Calculated properties

| Formula | Space group | System | Functional | Remark | ω$_{max}$(Γ) [cm^-1] |
|---|---|---|---|---|---|
| Sc$_3$MoRu$_2$ | No. 123 | - | PET-OMAD-S (machine-learned potential) | without LO-TO splitting | 288 |
| Ca2AuZn2 | Immm | - | GGA-PBEsol | without LO-TO splitting | 213 |
| LaCu$_2$GeSi | No. 107 | - | r²SCAN | without LO-TO splitting | 314 |
| Ta5Cr | P4/mmm | - | PET-OMat-S (machine-learned potential) | without LO-TO splitting | 229 |
| CoAl$_7$ | No. 225 | on the lattice of CoPd7 | r²SCAN | without LO-TO splitting | 410 |
| Sr$_2$CoO$_3$ | No. 71 | on the lattice of Ca2CoO3 | rigid-ion Morse (force field) | doubtful: it relaxed to a cell whose proportions differ from the given one's by over 8%; without LO-TO splitting | 693 |
| CdPbTe$_2$ | No. 166 | - | GGA-PBEsol | without LO-TO splitting | 112 |
| Au$_3$Ag$_2$ | No. 12 | +1.2% biaxial strain in the (001) plane | SevenNet-l3i5 (machine-learned potential) | without LO-TO splitting | 132 |